Calculated properties

With r²SCAN with half a core hole, we obtain for an O atom (neighbours Ga at 1.86 Å (which has 5 O), Zn at 2.13 Å (5 O), In at 2.23 Å (6 O), In at 2.34 Å (6 O)) in InGaZnO$_{4}$ in the amorphous phase (no defects, quench #6, broadening = 1 eV, energy calibrated to expt. ZnO peak) (remark: such values missed their lab check; a learned potential made the glass) an O K-edge onset energy (σ = 0.25 Mb) of 531.95 eV, an O K-edge XAS centroid (528–548 eV) of 538.74 eV, a location of the 1st of 3 maxima in the O K-edge absorption cross-section of 534.5 eV, an energy position of oxygen K-edge XANES peak 2 of 3 of 540.1 eV and an O K-edge XAS peak energy E$_{peak}$ (3rd of 3) of 544.5 eV.